compound & space group & case & method & work function [eV] \\
\hline
Ag$_{2}$O$_{4}$P & Fddd & (001)-oriented surface, t$_{film}$ = 14.8 Å & PBEsol & 7.0 \\
Ti4AgAl5 & P4/mmm & (110) surface, 8.0 Å film & vdW-DF3-opt1 & 4.3 \\